Q: What does WC give for zinc-blende magnesium sulfide (remark: doubtful: it includes the strain energy of another functional's geometry)?
A: The relative energy vs. the P42/mnm polymorph is -34.41 meV atom⁻¹.